Calculated properties

r²SCAN predicts that Ca2H6Mn in Fm-3m, #225 has a Mn 3d electron count per atom (filled states) of 6.2, a barycentre of the filled part of the Mn 3d band referenced to the valence band edge Ev of -1.37 eV, a H 1s electron count per atom (filled states) of 1.4 and a barycentre of the filled part of the H 1s band referenced to the valence band edge Ev of -4.04 eV.
r²SCAN predicts that ordered LaNi2Sb1.5As0.5 in P-4m2, #115 has an As 4p electron count per atom (filled states) of 3.6 and a normalized first moment of the occupied As 4p projected density of states about EF of -3.97 eV.
r²SCAN gives Ba3Ag in Cmcm a Ba 5p electron count per atom (filled states) of 6.0, a normalized first moment of the occupied Ba 5p projected density of states about EF of -14.63 eV, an Ag 4d electron count per atom (filled states) of 9.9 and a normalized first moment of the occupied Ag 4d projected density of states about EF of -4.84 eV.
r²SCAN gives AuGaTi in F-43m, #216 a Ti 3d electron count per atom (filled states) of 2.8, a barycentre of the filled part of the Ti 3d band referenced to the valence band edge Ev of -1.53 eV, an Au 5d electron count per atom (filled states) of 9.4, a barycentre of the filled part of the Au 5d band referenced to the valence band edge Ev of -5.59 eV, a Ga 4s electron count per atom (filled states) of 1.3 and a barycentre of the filled part of the Ga 4s band referenced to the valence band edge Ev of -6.29 eV.
r2SCAN+U gives InNiO6Sr3 in P21/c, #14 a Ni 3d electron count per atom (filled states) of 8.1, a barycentre of the filled part of the Ni 3d band referenced to the valence band edge Ev of -3.43 eV, an In 5s electron count per atom (filled states) of 0.6, a barycentre of the filled part of the In 5s band referenced to the valence band edge Ev of -5.17 eV, an In 5p electron count per atom (filled states) of 0.7 and a barycentre of the filled part of the In 5p band referenced to the valence band edge Ev of -3.14 eV.
r²SCAN gives InPt2SnSr in P4/nmm, #129 a Sn 5s electron count per atom (filled states) of 1.5, a normalized first moment of the occupied Sn 5s projected density of states about EF of -7.91 eV, a Sn 5p electron count per atom (filled states) of 2.9 and a normalized first moment of the occupied Sn 5p projected density of states about EF of -3.45 eV.
r²SCAN predicts that Be2O6PaRb3 in P-3m1, #164 has an O 2p electron count per atom (filled states) of 4.9 and a barycentre of the filled part of the O 2p band referenced to the valence band edge Ev of -1.81 eV.
r²SCAN predicts that GaLi2O4Tl in I-42m, #121 has a Ga 4p electron count per atom (filled states) of 0.8, a barycentre of the filled part of the Ga 4p band referenced to the valence band edge Ev of -2.70 eV, an O 2p electron count per atom (filled states) of 5.0 and a barycentre of the filled part of the O 2p band referenced to the valence band edge Ev of -1.56 eV.
r2SCAN+rVV10 predicts that C19H16CrO3Si in P-1 has a C 2p electron count per atom (filled states) of 2.9, a barycentre of the filled part of the C 2p band referenced to the valence band edge Ev of -4.99 eV, an O 2p electron count per atom (filled states) of 4.5 and a barycentre of the filled part of the O 2p band referenced to the valence band edge Ev of -6.00 eV.
r²SCAN gives BCuPt3 in R-3m, #166 a Pt 5d electron count per atom (filled states) of 8.9, a normalized first moment of the occupied Pt 5d projected density of states about EF of -3.66 eV, a Cu 3d electron count per atom (filled states) of 9.8, a normalized first moment of the occupied Cu 3d projected density of states about EF of -1.94 eV, a B 2p electron count per atom (filled states) of 2.4 and a normalized first moment of the occupied B 2p projected density of states about EF of -5.59 eV.
r²SCAN gives F7K3Te in Cm, #8 a F 2p electron count per atom (filled states) of 5.7 and a barycentre of the filled part of the F 2p band referenced to the valence band edge Ev of -3.11 eV.
r2SCAN+U predicts that CoCr3O16P4 in Pm, #6 has a Co 3d electron count per atom (filled states) of 6.8, a barycentre of the filled part of the Co 3d band referenced to the valence band edge Ev of -5.44 eV, a Cr 3d electron count per atom (filled states) of 4.0, a barycentre of the filled part of the Cr 3d band referenced to the valence band edge Ev of -2.48 eV, a P 3p electron count per atom (filled states) of 1.0 and a barycentre of the filled part of the P 3p band referenced to the valence band edge Ev of -6.03 eV.
r²SCAN gives Mo2Cr in Cmcm a Mo 4d electron count per atom (filled states) of 5.2, a normalized first moment of the occupied Mo 4d projected density of states about EF of -2.91 eV, a Cr 3d electron count per atom (filled states) of 5.1 and a normalized first moment of the occupied Cr 3d projected density of states about EF of -2.29 eV.
r²SCAN gives F14In3K5 in P4/mnc, #128 a F 2p electron count per atom (filled states) of 5.7 and a barycentre of the filled part of the F 2p band referenced to the valence band edge Ev of -1.02 eV.
r²SCAN gives TaCoSi in Pnma a Ta 5d electron count per atom (filled states) of 4.2, a normalized first moment of the occupied Ta 5d projected density of states about EF of -3.02 eV, a Co 3d electron count per atom (filled states) of 8.0, a normalized first moment of the occupied Co 3d projected density of states about EF of -2.18 eV, a Si 3p electron count per atom (filled states) of 3.0 and a normalized first moment of the occupied Si 3p projected density of states about EF of -4.30 eV.
r²SCAN predicts that CoPt7 in Fm-3m has a Co 3d electron count per atom (filled states) of 7.5, a normalized first moment of the occupied Co 3d projected density of states about EF of -2.91 eV, a Pt 5d electron count per atom (filled states) of 8.9 and a normalized first moment of the occupied Pt 5d projected density of states about EF of -3.55 eV.